{"compound": "reduced-density amorphous InGaZnO4 (ρ = 4.75 g cm⁻³)", "system": "Zn atom (bonded to 4 O; 3.60 Å from the defect) at an O vacancy (charge +2; the missing O was bonded to 3 In and 1 Ga; nearest metals In at 2.0 Å, Ga at 2.2 Å, In at 2.4 Å, In at 2.8 Å and Zn at 3.5 Å)", "method": "LAK on r²SCAN geometries", "remark": "such values missed their lab check; a learned potential made the glass; the sign means little, as η is near 1", "quadrupole coupling C_Q of ⁶⁷Zn [MHz]": -25.6}